First-principles data

Ru-Ir compound RuIr5 (space group Cmmm)
functional: r2SCAN meta-GGA
R at λ = 450 nm: 75 %
R at λ = 550 nm: 74 %
R at λ = 633 nm: 75 %
R at λ = 650 nm: 75 %

CaRu2CP (space group Cmcm)
functional: r2SCAN meta-GGA
R at λ = 450 nm: 44 %
R at λ = 550 nm: 44 %
R at λ = 633 nm: 43 %
R at λ = 650 nm: 43 %